First-principles data

SCAN gives Al6Si5 [R-3c] (at 5 GPa) an electron effective mass m* of 0.23 mₑ.
rVV10 predicts that Ge2H2Cl4 [P21/c] has an electron effective mass m* of 1.84 mₑ.
PBEsol predicts that K2SrCd2Te4 [C2/m] ((010) in-plane biaxial strain of -2.4%) has an electron effective mass m* of 0.18 mₑ.
optPBE-vdW gives CdZn4S2Se3 [R3m] ((0001) biaxial strain, ε_∥ = +2.4%, ε_⊥ = 0) an electron effective mass m* of 0.10 mₑ.
r²SCAN gives CsBrCl2 [P63/mmc] an electron effective mass m* of 1.90 mₑ.
rVV10 predicts that CH7P7O4 [Pc] ((100) in-plane biaxial strain of -1%) has an electron effective mass m* of 2.73 mₑ.
r²SCAN predicts that BaTa2S6 [C2/m] has an electron effective mass m* of 0.85 mₑ.
r²SCAN+D3(BJ) predicts that NaLiV2Se3S [C2/m] ((001) in-plane biaxial strain of +3%) has an electron effective mass m* of 0.89 mₑ.
BEEF-vdW predicts that LiNb13O33 [C2/m] (+1.5% shear, axes [100] and [010]) (remark: doubtful: the cells may differ in a second way, such as a distortion that only some of them made, so their differences needn't come from the stated change) has an electron effective mass m* of 0.88 mₑ.
r²SCAN predicts that Sn2BiScSe2S3 [Cm] ((001) in-plane biaxial strain of +2.4%) has an electron effective mass m* of 0.22 mₑ.
HSE06 gives BaBiSbO6 [P312] (on the lattice of BaBiAsO6) an electron effective mass m* of 0.50 mₑ.
PBEsol predicts that BaSrZr2As4O16 [C2/m] (+3.6% shear, axes [010] and [001]) (remark: doubtful: the differences between the cells may be largely numerical noise or rounding) has an electron effective mass m* of 0.89 mₑ.
HSE06 gives Au2AlBSe4 [I-4] an electron effective mass m* of 0.12 mₑ.
PBEsol gives Mg3Zn5S6Se2 [P3m1] (same cell size and shape as Cd3Zn5S6Se2) an electron effective mass m* of 0.18 mₑ.
revTPSS predicts that KLiSn4Cl10 [I422] (external pressure of 1.5 GPa) has an electron effective mass m* of 0.55 mₑ.
LAK predicts that CClN [Pmmn] (at 1.5 GPa) has an electron effective mass m* of 0.81 mₑ.
PBEsol predicts that CsPbIBr2 [Cmc21] has an electron effective mass m* of 0.52 mₑ.
r²SCAN predicts that ordered CdSe0.75Te0.25 [Cm] has an electron effective mass m* of 0.09 mₑ.
r²SCAN gives KInI3 [R-3] an electron effective mass m* of 0.39 mₑ.
PBEsol gives Sr2ZrHfO6 [Fm-3m] an electron effective mass m* of 0.48 mₑ.
PBEsol predicts that CaPb3Ge2O8 [C2] (under uniaxial strain of +1% in the [010] direction, other dimensions fixed) has an electron effective mass m* of 1.27 mₑ.
PBEsol predicts that GaIn3AlN5 [Imm2] has an electron effective mass m* of 0.06 mₑ.
LDA gives C2F3N [P21/c] (external pressure of 1.5 GPa) (remark: doubtful) an electron effective mass m* of 2.82 mₑ.
PBEsol predicts that La2Si2O7 [P21] (remark: doubtful: two programs disagree under PBEsol) has an electron effective mass m* of 1.28 mₑ.